r2SCAN predicts that AlZnIrTi (F-43m, No. 216) has an average phonon frequency of the Ti atoms of 267 cm⁻¹, an average phonon frequency of the Ir atoms of 109 cm⁻¹, an average phonon frequency of the Zn atoms of 140 cm⁻¹ and an average phonon frequency of the Al atoms of 292 cm⁻¹.
r2SCAN gives AgCu4(AsO4)3 (C2/c) an average phonon frequency of the Ag atoms of 76 cm⁻¹, an average phonon frequency of the Cu atoms of 200 cm⁻¹, an average phonon frequency of the As atoms of 318 cm⁻¹ and an average phonon frequency of the O atoms of 457 cm⁻¹.
r2SCAN predicts that Mg2B25 (P-4n2, No. 118) has a mean vibrational frequency of 667 cm⁻¹, a Debye characteristic temperature from the first moment of the phonon spectrum of 1279 K, a largest phonon DOS gap of 75 cm⁻¹, a zero-point energy of 124.0 meV per atom and a c_V(298 K) of 0.992 J/(g K).
r²SCAN+U predicts that Sr2YMoO6 (P21/c) has an average phonon frequency of the Sr atoms of 126 cm⁻¹, an average phonon frequency of the Y atoms of 205 cm⁻¹, an average phonon frequency of the Mo atoms of 257 cm⁻¹ and an average phonon frequency of the O atoms of 379 cm⁻¹.
r2SCAN gives ScZr2 (Cmcm) an average phonon frequency of the Sc atoms of 174 cm⁻¹ and an average phonon frequency of the Zr atoms of 133 cm⁻¹.
r2SCAN predicts that Al2MgCaBa2F14 (C2/c, No. 15) has an average phonon frequency of the Ba atoms of 94 cm⁻¹, an average phonon frequency of the Ca atoms of 226 cm⁻¹, an average phonon frequency of the Mg atoms of 349 cm⁻¹, an average phonon frequency of the Al atoms of 469 cm⁻¹ and an average phonon frequency of the F atoms of 309 cm⁻¹.
r²SCAN+U gives CrLi2Cl4 (C2/c, No. 15) an average phonon frequency of the Li atoms of 268 cm⁻¹, an average phonon frequency of the Cr atoms of 177 cm⁻¹ and an average phonon frequency of the Cl atoms of 163 cm⁻¹.
r2SCAN predicts that Sr2LuRuO6 (P21/c) has an average phonon frequency of the Sr atoms of 126 cm⁻¹, an average phonon frequency of the Lu atoms of 146 cm⁻¹, an average phonon frequency of the Ru atoms of 273 cm⁻¹ and an average phonon frequency of the O atoms of 397 cm⁻¹.
r²SCAN+rVV10 predicts that MgNaSb (P4/nmm, No. 129) has an average phonon frequency of the Na atoms of 118 cm⁻¹, an average phonon frequency of the Mg atoms of 223 cm⁻¹ and an average phonon frequency of the Sb atoms of 98 cm⁻¹.
r²SCAN+U predicts that CrAlF6 (R-3, No. 148) has an average phonon frequency of the Al atoms of 454 cm⁻¹, an average phonon frequency of the Cr atoms of 348 cm⁻¹ and an average phonon frequency of the F atoms of 349 cm⁻¹.
r2SCAN gives ordered ZnSn0.5Ge0.5P2 (I-4, No. 82) an average phonon frequency of the Zn atoms of 151 cm⁻¹, an average phonon frequency of the Sn atoms of 141 cm⁻¹, an average phonon frequency of the Ge atoms of 195 cm⁻¹ and an average phonon frequency of the P atoms of 305 cm⁻¹.
r2SCAN predicts that HfMgO3 (R-3, No. 148) has an average phonon frequency of the Mg atoms of 303 cm⁻¹, an average phonon frequency of the Hf atoms of 167 cm⁻¹ and an average phonon frequency of the O atoms of 451 cm⁻¹.
r2SCAN gives Sr3Sc(BO3)3 (R-3) an average phonon frequency of the Sr atoms of 136 cm⁻¹, an average phonon frequency of the Sc atoms of 290 cm⁻¹, an average phonon frequency of the B atoms of 899 cm⁻¹ and an average phonon frequency of the O atoms of 467 cm⁻¹.
r2SCAN gives IrCa3SrO6 (C2, No. 5) a mean vibrational frequency of 297 cm⁻¹, a Debye characteristic temperature from the first moment of the phonon spectrum of 571 K, a largest phonon DOS gap of 0 cm⁻¹, a zero-point energy of 55.3 meV per atom and a c_V(298 K) of 0.457 J/(g K).
r²SCAN+rVV10 gives TcCl4 (Pbca, No. 61) an average phonon frequency of the Tc atoms of 192 cm⁻¹ and an average phonon frequency of the Cl atoms of 197 cm⁻¹.
r2SCAN gives ordered Na0.5Li0.5BNH5 (P-1, No. 2) an average phonon frequency of the Na atoms of 146 cm⁻¹, an average phonon frequency of the Li atoms of 348 cm⁻¹, an average phonon frequency of the B atoms of 642 cm⁻¹, an average phonon frequency of the N atoms of 543 cm⁻¹ and an average phonon frequency of the H atoms of 1491 cm⁻¹.
r²SCAN+rVV10 gives MnAg4Te4 (I-42m, No. 121) an average phonon frequency of the Ag atoms of 88 cm⁻¹, an average phonon frequency of the Mn atoms of 132 cm⁻¹ and an average phonon frequency of the Te atoms of 101 cm⁻¹.
r2SCAN gives C15 ZrFe2 (Fd-3m) an average phonon frequency of the Zr atoms of 160 cm⁻¹ and an average phonon frequency of the Fe atoms of 213 cm⁻¹.
r2SCAN predicts that Ti3Ni4Bi2Sb2 (I-42m) has an average phonon frequency of the Ti atoms of 227 cm⁻¹, an average phonon frequency of the Ni atoms of 207 cm⁻¹, an average phonon frequency of the Bi atoms of 105 cm⁻¹ and an average phonon frequency of the Sb atoms of 150 cm⁻¹.
r2SCAN predicts that AuAg3O2 (R-3m, No. 166) has an average phonon frequency of the Ag atoms of 93 cm⁻¹, an average phonon frequency of the Au atoms of 85 cm⁻¹ and an average phonon frequency of the O atoms of 472 cm⁻¹.
r2SCAN predicts that KZn4B3O9 (P2/c, No. 13) has an average phonon frequency of the K atoms of 88 cm⁻¹, an average phonon frequency of the Zn atoms of 190 cm⁻¹, an average phonon frequency of the B atoms of 896 cm⁻¹ and an average phonon frequency of the O atoms of 498 cm⁻¹.
r²SCAN+rVV10 predicts that Cs2PbO2 (P-1) has an average phonon frequency of the Cs atoms of 66 cm⁻¹, an average phonon frequency of the Pb atoms of 90 cm⁻¹ and an average phonon frequency of the O atoms of 301 cm⁻¹.
r2SCAN predicts that RhLaP (I4_1md, No. 109) has an average phonon frequency of the La atoms of 98 cm⁻¹, an average phonon frequency of the Rh atoms of 120 cm⁻¹ and an average phonon frequency of the P atoms of 254 cm⁻¹.
r²SCAN+rVV10 predicts that OsOCl2 (Immm, No. 71) has an average phonon frequency of the Os atoms of 164 cm⁻¹, an average phonon frequency of the O atoms of 540 cm⁻¹ and an average phonon frequency of the Cl atoms of 235 cm⁻¹.
r²SCAN+rVV10 predicts that ordered Ba0.5Ca0.5AgAs (P-3m1, No. 164) has an average phonon frequency of the Ba atoms of 86 cm⁻¹, an average phonon frequency of the Ca atoms of 158 cm⁻¹, an average phonon frequency of the Ag atoms of 94 cm⁻¹ and an average phonon frequency of the As atoms of 136 cm⁻¹.
r2SCAN predicts that Cr2PrSi2C (P4/mmm, No. 123) has an average phonon frequency of the Pr atoms of 129 cm⁻¹, an average phonon frequency of the Cr atoms of 243 cm⁻¹, an average phonon frequency of the Si atoms of 287 cm⁻¹ and an average phonon frequency of the C atoms of 516 cm⁻¹.
r2SCAN predicts that NbLa6O12 (R-3, No. 148) has a mean vibrational frequency of 259 cm⁻¹, a Debye characteristic temperature from the first moment of the phonon spectrum of 496 K, a largest phonon DOS gap of 150 cm⁻¹, a zero-point energy of 48.1 meV per atom and a c_V(298 K) of 0.364 J/(g K).
r2SCAN predicts that AgLaCa2F8 (I4/mmm, No. 139) has an average phonon frequency of the Ag atoms of 91 cm⁻¹, an average phonon frequency of the Ca atoms of 214 cm⁻¹, an average phonon frequency of the La atoms of 144 cm⁻¹ and an average phonon frequency of the F atoms of 254 cm⁻¹.
r²SCAN+rVV10 gives In2FeTeSe3 (P1, No. 1) an average phonon frequency of the Fe atoms of 167 cm⁻¹, an average phonon frequency of the In atoms of 120 cm⁻¹, an average phonon frequency of the Te atoms of 107 cm⁻¹ and an average phonon frequency of the Se atoms of 140 cm⁻¹.
r²SCAN+U predicts that marinite Li2FeS2O8 has an average phonon frequency of the Li atoms of 382 cm⁻¹, an average phonon frequency of the Fe atoms of 190 cm⁻¹, an average phonon frequency of the S atoms of 693 cm⁻¹ and an average phonon frequency of the O atoms of 513 cm⁻¹.
r2SCAN gives xenotime-type LuAsO4 an average phonon frequency of the Lu atoms of 137 cm⁻¹, an average phonon frequency of the As atoms of 344 cm⁻¹ and an average phonon frequency of the O atoms of 468 cm⁻¹.
r²SCAN+U+rVV10 predicts that CoSb2S2O4F12 (P-1) has an average phonon frequency of the Co atoms of 206 cm⁻¹, an average phonon frequency of the Sb atoms of 243 cm⁻¹, an average phonon frequency of the S atoms of 408 cm⁻¹, an average phonon frequency of the O atoms of 439 cm⁻¹ and an average phonon frequency of the F atoms of 317 cm⁻¹.